DFT results

TaNb2 (Cmmm) was studied in LDA, where its average DOS within approximately ±0.2 eV of the Fermi level equals 1.486 states/eV per atom.

Within PBEsol, Pb5SnSe3Te3 (P3m1) is found to have a c33 of 69.92 GPa, a c44 of 46.74 GPa, a ν_VRH of 0.255, a speed of sound (longitudinal, polycrystalline) of 3.288 km/s, a shear sound speed (polycrystalline) of 1.885 km/s and a ΘD (elastic) of 199.7 K.

TaMo3Se7Te (P3m1) (under an applied pressure of 3 GPa) was studied in r2SCAN+D3(BJ), where its volume equals 20.2 Å^3/atom.

Ru2PdAl3 (Cmmm) was studied in HSE06, where its average DOS within approximately ±0.2 eV of the Fermi level equals 0.164 states/eV per atom.